First-principles data

Crystal & Space group & Method & Result & expt. \\
\hline
Rb$_{2}$Sb$_{2}$SrTl & Pmc2$_{1}$ & r2SCAN+rVV10 & electrons per atom (filled shells, Rb 4p) 6.0; band centre from the Fermi level (filled shells, Rb 4p) -13.14 eV; electrons per atom (filled shells, Tl 6s) 1.6; band centre from the Fermi level (filled shells, Tl 6s) -6.50 eV; electrons per atom (filled shells, Tl 6p) 1.9; electrons per atom (filled shells, Sb 5s) 1.7 & - \\
CuSO4 & P-1 & DFT (r2SCAN) & mean electron mass 15.00 m_e & - \\
RbCuCl3 & C2/c & r2SCAN+U+rVV10 & quadrupole coupling size (Cu) 84.3 MHz; highest NQR line (Cu) 42.8 MHz & - \\
Br$_{12}$Pb$_{3}$Tl$_{5}$ & P$\bar{6}$2m & r2SCAN+rVV10 & shear modulus 5.3 GPa; Young's modulus 14.2 GPa; Poisson ratio 0.35; density 6.36 g/cm³; hydrostatic bulk modulus 16.3 GPa; universal anisotropy index 0.47 & - \\
Ni$_{3}$Sc$_{2}$Zn$_{2}$ & R$\bar{3}$m & DFT (r2SCAN) & plasma frequency 4.11 eV; rms Fermi velocity 4.45 ×10⁵ m/s; resistivity times mean free path 13.5 ×10⁻¹⁶ Ω m²; lowest plasma frequency 3.76 eV; highest plasma frequency 4.74 eV; resistivity times mean free path along best axis 10.1 ×10⁻¹⁶ Ω m² & - \\
GaNiSc$_{4}$ & C2/c & DFT (r2SCAN) & magnetisation 0.18 T; spin polarisation at Fermi level 0.0 % & - \\
HfNbBi & C2/m & DFT (r2SCAN) & permittivity at 633 nm (ε1) 9.8; permittivity at 633 nm (ε2) 23 & - \\
Cs6AuH3Br2 & C2/m & r2SCAN+rVV10 shifted to the HSE06 gap & onset of direct absorption at 1 per μm 3.26 eV; theoretical onset above band gap 0.01 eV; onset of direct absorption at 10 per μm 3.94 eV; direct absorption at 589 nm 0.00 per μm; efficiency of an ideal solar cell 0.5 μm thick by direct absorption 2.4 % & - \\
InLaY & P6$_{3}$/mmc & DFT (r2SCAN) & wavelength (dip in reflectance) 740 nm; reflectance (dip in reflectance) 50 % & - \\
CrMo$_{2}$V & Fm$\bar{3}$m & DFT (r2SCAN) & electrons per atom (filled shells, V 3d) 3.9; band centre from the Fermi level (filled shells, V 3d) -1.87 eV; electrons per atom (filled shells, Mo 4d) 5.3; band centre from the Fermi level (filled shells, Mo 4d) -2.55 eV; electrons per atom (filled shells, Cr 3d) 5.1; band centre from the Fermi level (filled shells, Cr 3d) -2.03 eV & - \\
AgPdF3 & P21/m & DFT (r2SCAN) & bulk modulus 43 GPa & - \\
rock-salt BaO & - & r2SCAN+rVV10 shifted to the HSE06 gap & refractive index at long wavelengths 1.93; electronic permittivity 3.71; refractive index at 589 nm 1.97; Abbe number 26; onset of direct absorption at 1 per μm 3.54 eV; theoretical onset above band gap 0.26 eV & refractive index 1.98 (at 589 nm, made by fusion), electronic permittivity 3.8 (rock-salt) \\
NaAgSn2Br6 & R3 & r2SCAN+rVV10 shifted to the HSE06 gap & refractive index at long wavelengths 2.16; electronic permittivity 4.68; refractive index at 589 nm 2.31; birefringence at long wavelengths 0.027; birefringence at 589 nm 0.040; Abbe number 10 & - \\
Na$_{3}$Np$_{3}$S$_{8}$Zr & R$\bar{3}$m & DFT (r2SCAN) & magnetisation 0.38 T & - \\
FePt2 & Cmcm & DFT (r2SCAN) & shear modulus 85.2 GPa; Young's modulus 228 GPa; Poisson ratio 0.33; density 17.1 g/cm³; hydrostatic bulk modulus 229 GPa; universal anisotropy index 0.52 & - \\
Ti2CrRh & P4/mmm & DFT (r2SCAN) & unscreened plasma energy of free electrons 4.21 eV; least unscreened plasma energy over polarisations 4.10 eV; lowest plasmon 10.05 eV; sunlight absorbed by an opaque piece 40 %; daylight through a 10 nm film 19 %; width of hyperbolic range 0.00 eV & - \\
Al$_{3}$Ca$_{4}$Zn & Pmm2 & DFT (r2SCAN) & nearest neighbours (Zn–Al) 2.66 Å; nearest neighbours (Al–Al) 2.73 Å; nearest neighbours (Ca–Zn) 3.13 Å; nearest neighbours (Ca–Al) 3.16 Å & - \\
B$_{4}$H$_{16}$LiMgRb & Aea2 & DFT (r2SCAN) & field gradient Vzz (Rb) 1.39 ×10²¹ V/m²; field gradient's asymmetry (Rb) 0.40; quadrupole coupling size (Rb) 4.48 MHz; highest NQR line (Rb) 2.30 MHz; field gradient Vzz (Li) -0.062 ×10²¹ V/m²; field gradient's asymmetry (Li) 0.58 & - \\
PuTe$_{3}$ & Cmcm & r2SCAN+rVV10 & shear modulus 24.0 GPa; Young's modulus 61.1 GPa; Poisson ratio 0.27; density 8.54 g/cm³; hydrostatic bulk modulus 39.3 GPa; universal anisotropy index 2.0 & - \\
C$_{2}$GeS$_{3}$Sc$_{6}$ & C2/m & DFT (r2SCAN) & bulk modulus 109 GPa & - \\
Gd5Au2Sb & I4/mcm & DFT (r2SCAN) & net moment 5.04 μB/atom & - \\
BaI2F8 & I-4 & DFT (r2SCAN) & volume 19.3 Å³/atom & - \\
F$_{4}$NiSr & Cmcm & hybrid DFT (HSE06) & theoretical band gap 6.36 eV & - \\
CaCu$_{6}$Ni$_{6}$ & Immm & DFT (r2SCAN) & mean Bader basin volume (Ca) 12.0 Å³; mean Bader basin volume (Ni) 12.3 Å³; mean Bader basin volume (Cu) 12.3 Å³ & - \\
C$_{7}$H$_{15}$ClN$_{2}$O & P2$_{1}$ & r2SCAN+rVV10 shifted to the HSE06 gap & onset of direct absorption at 1 per μm 6.79 eV; theoretical onset above band gap 0.10 eV; onset of direct absorption at 10 per μm 6.88 eV; direct absorption at 589 nm 0.00 per μm; efficiency of an ideal solar cell 0.5 μm thick by direct absorption 0.0 % & - \\
FO$_{3}$SeY & P2$_{1}$/m & r2SCAN shifted to the HSE06 gap & refractive index at 589 nm (nearly perpendicular to the bc plane) 1.61; refractive index at 589 nm (along b) 1.74; refractive index at 589 nm (at 7° from c) 1.80 & - \\
CaGeRh & P2$_{1}$/c & DFT (r2SCAN) & unscreened plasma energy of free electrons 2.49 eV; least unscreened plasma energy over polarisations 1.82 eV; lowest plasmon 13.80 eV; plasmonic quality −ε1/ε2 at 633 nm 0.02; sunlight absorbed by an opaque piece 47 %; daylight through a 10 nm film 32 % & - \\
FeIrRhV & I$\bar{4}$m2 & DFT (r2SCAN) & resistivity times mean free path along worst axis 9.49 ×10⁻¹⁶ Ω m² & - \\
Au$_{2}$Cu$_{9}$Ge & P4/mmm & DFT (r2SCAN) & reflectance (450 nm) 59 %; reflectance (550 nm) 63 %; reflectance (633 nm) 70 %; reflectance (650 nm) 72 % & - \\
ScCu2Al2 & I4/mmm & DFT (r2SCAN) & interband ε2 (3 eV) 15; interband ε2 (5 eV) 8.3 & - \\
Cs$_{2}$F$_{6}$Sn & P$\bar{3}$m1 & r2SCAN + spin-orbit coupling & r2SCAN gap with the coupling 6.63 eV & - \\
CoFeP & P$\bar{6}$2m & DFT (r2SCAN) & magnetisation 0.76 T; spin polarisation at Fermi level -41 % & - \\